Task: estimate the a collision-limit estimate on ωB97M(2)//PBE0-D3(BJ) result for the gas-phase reaction WOF4 → WOF3 + F (remark: not checked against measurements).
Answer: log10 of an upper bound on the high-pressure rate constant in s⁻¹ at 200 °C -40.7, log10 of an upper bound on the high-pressure rate constant in s⁻¹ at 300 °C -30.4 and log10 of an upper bound on the high-pressure rate constant in s⁻¹ at 400 °C -23.2

Task: estimate the a collision-limit estimate on PBE0-D3(BJ) result for the gas-phase reaction Si(NMe2)3(OH) → Si(NMe2)2(OH) + NMe2 (remark: not checked against measurements).
Answer: log10 of an upper bound on the high-pressure rate constant in s⁻¹ at 200 °C -23.0, log10 of an upper bound on the high-pressure rate constant in s⁻¹ at 300 °C -15.4 and log10 of an upper bound on the high-pressure rate constant in s⁻¹ at 400 °C -10.1

Task: estimate the a collision-limit estimate on ωB97M(2)//PBE0-D3(BJ) result for the gas-phase reaction Al(iPr-fmd)3 → Al(iPr-fmd)2 + iPr-fmd (iPr-fmd: N,N'-diisopropylformamidinato) (remark: not checked against measurements).
Answer: log10 of an upper bound on the high-pressure rate constant in s⁻¹ at 200 °C -29.8, log10 of an upper bound on the high-pressure rate constant in s⁻¹ at 300 °C -20.6 and log10 of an upper bound on the high-pressure rate constant in s⁻¹ at 400 °C -14.1

Q: What does a collision-limit estimate on PBE0-D3(BJ) give for the gas-phase reaction SiMe3(SMe) → SiMe3 + SMe (remark: not checked against measurements)?
A: The log10 of an upper bound on the high-pressure rate constant in s⁻¹ at 200 °C is -21.4, the log10 of an upper bound on the high-pressure rate constant in s⁻¹ at 300 °C is -14.5 and the log10 of an upper bound on the high-pressure rate constant in s⁻¹ at 400 °C is -9.6.

Task: estimate the a collision-limit estimate on ωB97M-V//PBE0-D3(BJ) result for the gas-phase reaction MoOF4 → MoOF3 + F (remark: not checked against measurements).
Answer: log10 of an upper bound on the high-pressure rate constant in s⁻¹ at 200 °C -27.0, log10 of an upper bound on the high-pressure rate constant in s⁻¹ at 300 °C -19.1 and log10 of an upper bound on the high-pressure rate constant in s⁻¹ at 400 °C -13.5

Task: estimate the a collision-limit estimate on ωB97M-V//PBE0-D3(BJ) result for the gas-phase reaction SnH3Br → SnH3 + Br (remark: not checked against measurements).
Answer: log10 of an upper bound on the high-pressure rate constant in s⁻¹ at 200 °C -19.5, log10 of an upper bound on the high-pressure rate constant in s⁻¹ at 300 °C -13.2 and log10 of an upper bound on the high-pressure rate constant in s⁻¹ at 400 °C -8.9

Task: estimate the a collision-limit estimate on r²SCAN-D4//PBE0-D3(BJ) result for the gas-phase reaction SiH3(CH2tBu) → SiH3 + CH2tBu (remark: not checked against measurements).
Answer: log10 of an upper bound on the high-pressure rate constant in s⁻¹ at 200 °C -16.3, log10 of an upper bound on the high-pressure rate constant in s⁻¹ at 300 °C -10.0 and log10 of an upper bound on the high-pressure rate constant in s⁻¹ at 400 °C -5.7

Task: estimate the a collision-limit estimate on ωB97M(2)//PBE0-D3(BJ) result for the gas-phase reaction Zn(acac)2(PMe3) → Zn(acac)2 + PMe3 (acac: acetylacetonato) (remark: not checked against measurements).
Answer: log10 of an upper bound on the high-pressure rate constant in s⁻¹ at 200 °C 12.6

Task: estimate the a collision-limit estimate on CCSD(T)//PBE0-D3(BJ) result for the gas-phase reaction ScCp2Et → ScCp2 + Et (remark: not checked against measurements).
Answer: log10 of an upper bound on the high-pressure rate constant in s⁻¹ at 200 °C -8.3, log10 of an upper bound on the high-pressure rate constant in s⁻¹ at 300 °C -3.3 and log10 of an upper bound on the high-pressure rate constant in s⁻¹ at 400 °C 0.1

Q: What does a collision-limit estimate on CCSD(T)//PBE0-D3(BJ) give for the gas-phase reaction WH6 → WH5 + H (remark: not checked against measurements)?
A: The log10 of an upper bound on the high-pressure rate constant in s⁻¹ at 200 °C is -12.7, the log10 of an upper bound on the high-pressure rate constant in s⁻¹ at 300 °C is -7.4 and the log10 of an upper bound on the high-pressure rate constant in s⁻¹ at 400 °C is -3.7.

Q: What does a collision-limit estimate on r²SCAN-D4//PBE0-D3(BJ) give for the gas-phase reaction NbF4(OiPr) → NbF4 + OiPr (remark: not checked against measurements)?
A: The log10 of an upper bound on the high-pressure rate constant in s⁻¹ at 200 °C is -24.3, the log10 of an upper bound on the high-pressure rate constant in s⁻¹ at 300 °C is -16.7 and the log10 of an upper bound on the high-pressure rate constant in s⁻¹ at 400 °C is -11.4.

Task: estimate the a collision-limit estimate on ωB97M(2)//PBE0-D3(BJ) result for the gas-phase reaction AsPhCl2 → AsCl2 + Ph (remark: not checked against measurements).
Answer: log10 of an upper bound on the high-pressure rate constant in s⁻¹ at 200 °C -15.1, log10 of an upper bound on the high-pressure rate constant in s⁻¹ at 300 °C -9.1 and log10 of an upper bound on the high-pressure rate constant in s⁻¹ at 400 °C -4.9

Q: What does a collision-limit estimate on r²SCAN-D4//PBE0-D3(BJ) give for the gas-phase reaction ScCl3(NHMe2) → ScCl3 + HNMe2 (remark: not checked against measurements)?
A: The log10 of an upper bound on the high-pressure rate constant in s⁻¹ at 200 °C is -0.6, the log10 of an upper bound on the high-pressure rate constant in s⁻¹ at 300 °C is 2.7 and the log10 of an upper bound on the high-pressure rate constant in s⁻¹ at 400 °C is 5.0.

Q: What does a collision-limit estimate on r²SCAN-D4//PBE0-D3(BJ) give for the gas-phase reaction Al(CF3)Cl2 → AlCl2 + CF3 (remark: not checked against measurements)?
A: The log10 of an upper bound on the high-pressure rate constant in s⁻¹ at 200 °C is -13.5, the log10 of an upper bound on the high-pressure rate constant in s⁻¹ at 300 °C is -7.9 and the log10 of an upper bound on the high-pressure rate constant in s⁻¹ at 400 °C is -4.0.

Task: estimate the a collision-limit estimate on PBE0-D3(BJ) result for the gas-phase reaction SnH3(NH2) → SnH3 + NH2 (remark: not checked against measurements).
Answer: log10 of an upper bound on the high-pressure rate constant in s⁻¹ at 200 °C -15.4, log10 of an upper bound on the high-pressure rate constant in s⁻¹ at 300 °C -9.7 and log10 of an upper bound on the high-pressure rate constant in s⁻¹ at 400 °C -5.7

Task: estimate the a collision-limit estimate on PBE0-D3(BJ) result for the gas-phase reaction AlMe2(OtBu) → AlMe(OtBu) + Me (remark: not checked against measurements).
Answer: log10 of an upper bound on the high-pressure rate constant in s⁻¹ at 200 °C -18.4, log10 of an upper bound on the high-pressure rate constant in s⁻¹ at 300 °C -12.0 and log10 of an upper bound on the high-pressure rate constant in s⁻¹ at 400 °C -7.5

Task: estimate the a collision-limit estimate on ωB97M-V//PBE0-D3(BJ) result for the gas-phase reaction Zr(MeCp)(NMe2)3 → Zr(MeCp)(NMe2)2 + NMe2 (remark: not checked against measurements).
Answer: log10 of an upper bound on the high-pressure rate constant in s⁻¹ at 200 °C -18.1, log10 of an upper bound on the high-pressure rate constant in s⁻¹ at 300 °C -11.5 and log10 of an upper bound on the high-pressure rate constant in s⁻¹ at 400 °C -6.8

Task: estimate the a collision-limit estimate on PBE0-D3(BJ) result for the gas-phase reaction InHBr2 → InBr2 + H (remark: not checked against measurements).
Answer: log10 of an upper bound on the high-pressure rate constant in s⁻¹ at 200 °C -12.3, log10 of an upper bound on the high-pressure rate constant in s⁻¹ at 300 °C -7.3 and log10 of an upper bound on the high-pressure rate constant in s⁻¹ at 400 °C -3.7

Q: What does a collision-limit estimate on ωB97M(2)//PBE0-D3(BJ) give for the gas-phase reaction GeCl3(OiPr) → GeCl2(OiPr) + Cl (remark: not checked against measurements)?
A: The log10 of an upper bound on the high-pressure rate constant in s⁻¹ at 200 °C is -24.8, the log10 of an upper bound on the high-pressure rate constant in s⁻¹ at 300 °C is -17.4 and the log10 of an upper bound on the high-pressure rate constant in s⁻¹ at 400 °C is -12.2.

Task: estimate the a collision-limit estimate on PBE0-D3(BJ) result for the gas-phase reaction [GaMe2F]2 → 2 GaMe2F (remark: not checked against measurements).
Answer: log10 of an upper bound on the high-pressure rate constant in s⁻¹ at 200 °C 2.8, log10 of an upper bound on the high-pressure rate constant in s⁻¹ at 300 °C 5.7 and log10 of an upper bound on the high-pressure rate constant in s⁻¹ at 400 °C 7.8

Q: What does a collision-limit estimate on ωB97M(2)//PBE0-D3(BJ) give for the gas-phase reaction Al(iPr-amd)3 → Al(iPr-amd)2 + iPr-amd (iPr-amd: N,N'-diisopropylacetamidinato) (remark: not checked against measurements)?
A: The log10 of an upper bound on the high-pressure rate constant in s⁻¹ at 200 °C is -30.1, the log10 of an upper bound on the high-pressure rate constant in s⁻¹ at 300 °C is -20.9 and the log10 of an upper bound on the high-pressure rate constant in s⁻¹ at 400 °C is -14.4.

Q: What does a collision-limit estimate on ωB97M-V//PBE0-D3(BJ) give for the gas-phase reaction [InMe2(OtBu)]2 → 2 InMe2(OtBu) (remark: not checked against measurements)?
A: The log10 of an upper bound on the high-pressure rate constant in s⁻¹ at 200 °C is -3.6, the log10 of an upper bound on the high-pressure rate constant in s⁻¹ at 300 °C is 0.6 and the log10 of an upper bound on the high-pressure rate constant in s⁻¹ at 400 °C is 3.6.

Q: What does a collision-limit estimate on CCSD(T)//PBE0-D3(BJ) give for the gas-phase reaction Ni(CO)3(thf) → Ni(CO)2(thf) + CO (thf: tetrahydrofuran) (remark: not checked against measurements)?
A: The log10 of an upper bound on the high-pressure rate constant in s⁻¹ at 200 °C is 5.0, the log10 of an upper bound on the high-pressure rate constant in s⁻¹ at 300 °C is 7.2 and the log10 of an upper bound on the high-pressure rate constant in s⁻¹ at 400 °C is 8.8.

Q: What does a collision-limit estimate on CCSD(T)//PBE0-D3(BJ) give for the gas-phase reaction TeH(OSiMe3) → TeH + OSiMe3 (remark: not checked against measurements; spin-orbit coupling is treated only roughly)?
A: The log10 of an upper bound on the high-pressure rate constant in s⁻¹ at 200 °C is -11.7, the log10 of an upper bound on the high-pressure rate constant in s⁻¹ at 300 °C is -6.6 and the log10 of an upper bound on the high-pressure rate constant in s⁻¹ at 400 °C is -3.0.

Q: What does a collision-limit estimate on ωB97M-V//PBE0-D3(BJ) give for the gas-phase reaction Fe(Me-amd)2 → Fe(Me-amd) + Me-amd (Me-amd: N,N'-dimethylacetamidinato) (remark: not checked against measurements; a ground state's spin is unsure)?
A: The log10 of an upper bound on the high-pressure rate constant in s⁻¹ at 200 °C is -25.6, the log10 of an upper bound on the high-pressure rate constant in s⁻¹ at 300 °C is -17.7 and the log10 of an upper bound on the high-pressure rate constant in s⁻¹ at 400 °C is -12.2.

Q: What does a collision-limit estimate on ωB97M-V//PBE0-D3(BJ) give for the gas-phase reaction As(SiH3)3 → As(SiH3)2 + SiH3 (remark: not checked against measurements)?
A: The log10 of an upper bound on the high-pressure rate constant in s⁻¹ at 200 °C is -12.4, the log10 of an upper bound on the high-pressure rate constant in s⁻¹ at 300 °C is -7.0 and the log10 of an upper bound on the high-pressure rate constant in s⁻¹ at 400 °C is -3.2.

Q: What does a collision-limit estimate on r²SCAN-D4//PBE0-D3(BJ) give for the gas-phase reaction GaF2Cl → GaF2 + Cl (remark: not checked against measurements)?
A: The log10 of an upper bound on the high-pressure rate constant in s⁻¹ at 200 °C is -27.0, the log10 of an upper bound on the high-pressure rate constant in s⁻¹ at 300 °C is -19.4 and the log10 of an upper bound on the high-pressure rate constant in s⁻¹ at 400 °C is -14.0.

Q: What does a collision-limit estimate on CCSD(T)//PBE0-D3(BJ) give for the gas-phase reaction CuCp(NCMe) → CuCp + MeCN (NCMe: acetonitrile) (remark: not checked against measurements)?
A: The log10 of an upper bound on the high-pressure rate constant in s⁻¹ at 200 °C is -0.2, the log10 of an upper bound on the high-pressure rate constant in s⁻¹ at 300 °C is 2.9 and the log10 of an upper bound on the high-pressure rate constant in s⁻¹ at 400 °C is 5.1.

Task: estimate the a collision-limit estimate on PBE0-D3(BJ) result for the gas-phase reaction NiMe2(cod) → NiMe(cod) + Me (cod: 1,5-cyclooctadiene) (remark: not checked against measurements).
Answer: log10 of an upper bound on the high-pressure rate constant in s⁻¹ at 200 °C 1.3, log10 of an upper bound on the high-pressure rate constant in s⁻¹ at 300 °C 4.4 and log10 of an upper bound on the high-pressure rate constant in s⁻¹ at 400 °C 6.6

Task: estimate the a collision-limit estimate on PBE0-D3(BJ) result for the gas-phase reaction [ZnMe(OMe)]2 → 2 ZnMe(OMe) (remark: not checked against measurements).
Answer: log10 of an upper bound on the high-pressure rate constant in s⁻¹ at 200 °C 1.6, log10 of an upper bound on the high-pressure rate constant in s⁻¹ at 300 °C 4.4 and log10 of an upper bound on the high-pressure rate constant in s⁻¹ at 400 °C 6.5

Q: What does a collision-limit estimate on CCSD(T)//PBE0-D3(BJ) give for the gas-phase reaction In(NH2)2(NMe2) → In(NH2)(NMe2) + NH2 (remark: not checked against measurements)?
A: The log10 of an upper bound on the high-pressure rate constant in s⁻¹ at 200 °C is -14.5, the log10 of an upper bound on the high-pressure rate constant in s⁻¹ at 300 °C is -8.8 and the log10 of an upper bound on the high-pressure rate constant in s⁻¹ at 400 °C is -4.8.

Q: What does a collision-limit estimate on PBE0-D3(BJ) give for the gas-phase reaction MoCl4(OH) → MoCl4 + OH (remark: not checked against measurements)?
A: The log10 of an upper bound on the high-pressure rate constant in s⁻¹ at 200 °C is -8.8, the log10 of an upper bound on the high-pressure rate constant in s⁻¹ at 300 °C is -4.3 and the log10 of an upper bound on the high-pressure rate constant in s⁻¹ at 400 °C is -1.2.